Computed values

Calculations on the (111) surface of Fe in Fm-3m (9.8 Å film) with rMS-RPBEl yield an average DOS within approximately ±0.2 eV of the Fermi level of 1.099 states/eV per atom and a degree of spin polarisation around E_F of -70.23 %.